Simulation summary

CuGaOS [P21/c], interstitial Mg
functional: a hydrogen-like model (on r2SCAN's band mass)
remark: a hydrogen-like estimate
defect's donor level, below the conduction-band bottom: 0.03 eV
defect's deepest level, from the nearer band edge: 0.12 eV

ZrSiO4 [I41/amd], interstitial Mg
functional: r2SCAN, against HSE06's band edges
defect's donor level, below the conduction-band bottom: 1.10 eV
defect's acceptor level, above the valence-band top: 5.89 eV
defect's deepest level, from the nearer band edge: 1.16 eV

Ag2CuPS4 [#82], H at an interstitial site (H_i)
functional: r2SCAN, against HSE06's band edges
defect's donor level, below the conduction-band bottom: 0.94 eV
defect's deepest level, from the nearer band edge: 0.94 eV
defect's acceptor level, above the valence-band top: 1.40 eV
formation energy of interstitial H⁺ at the valence-band top: 0.48 eV

Ga3AlP4 [#121], Cu at an interstitial site (Cu_i)
functional: a hydrogen-like model (on r2SCAN's band mass)
remark: a hydrogen-like estimate
defect's donor level, below the conduction-band bottom: 0.04 eV
defect's deepest level, from the nearer band edge: 0.04 eV

AlSiCN [#156], Cu at an interstitial site (Cu_i)
functional: r2SCAN, against HSE06's band edges
defect's donor level, below the conduction-band bottom: 0.89 eV
defect's deepest level, from the nearer band edge: 0.89 eV
defect's acceptor level, above the valence-band top: 4.03 eV

Li2TaNbO6 [#146], Mo at the Ta position (MoTa)
functional: r2SCAN, against HSE06's band edges
defect's donor level, below the conduction-band bottom: 1.44 eV
defect's acceptor level, above the valence-band top: 3.82 eV
defect's deepest level, from the nearer band edge: 1.44 eV
peak of the defect's emission: 2.65 eV
defect's classical barrier to capture: 1.75 eV

open-framework Si (Si24) [Cmcm], S on Si's site
functional: r2SCAN, against HSE06's band edges
defect's donor level, below the conduction-band bottom: 0.52 eV
defect's acceptor level, above the valence-band top: 0.95 eV
defect's deepest level, from the nearer band edge: 0.52 eV

MgBeTe2 [#122], interstitial Be (Be_i)
functional: r2SCAN+rVV10, against HSE06's band edges
defect's donor level, below the conduction-band bottom: 0.94 eV
defect's acceptor level, above the valence-band top: 2.39 eV
defect's deepest level, from the nearer band edge: 1.36 eV

Cd4TeSe3 [Pmm2], Ge on Te's site
functional: r2SCAN+rVV10, against HSE06's band edges
defect's donor level, below the conduction-band bottom: 0.79 eV
peak of the defect's emission: 0.00 eV
defect's classical barrier to capture: 0.06 eV

rhombohedral C60 polymer (C), Se substitutional (SeC)
functional: r2SCAN+rVV10, against HSE06's band edges
defect's donor level, below the conduction-band bottom: 0.61 eV
defect's deepest level, from the nearer band edge: 0.61 eV

Hg2Cd3SeS4 [I-4m2], Sb on S's site
functional: r2SCAN+rVV10, against HSE06's band edges
defect's donor level, below the conduction-band bottom: 0.43 eV
defect's acceptor level, above the valence-band top: 0.62 eV
defect's deepest level, from the nearer band edge: 0.43 eV
peak of the defect's emission: 0.44 eV
defect's classical barrier to capture: 0.26 eV

SnS2 [#227], interstitial S (S_i)
functional: r2SCAN, against HSE06's band edges
defect's donor level, below the conduction-band bottom: 1.06 eV
defect's deepest level, from the nearer band edge: 1.01 eV